wurtzite-phase bulk Al$_{0.67}$Sc$_{0.33}$N, ordered alloy with zigzag chains of the rarer cation, at -2% biaxial strain in its (0001) plane
functional: r2SCAN+rVV10
remark: not checked against measurements
spontaneous polarization normal to (0001) (counted from the layered hexagonal structure): 119.6 μC/cm²

wurtzite-phase bulk Al$_{0.75}$Sc$_{0.25}$N, ordered alloy with zigzag chains of the rarer cation, stress-free
functional: r2SCAN+rVV10
remark: not checked against measurements
spontaneous polarization normal to (0001) (counted from the layered hexagonal structure): 117.3 μC/cm²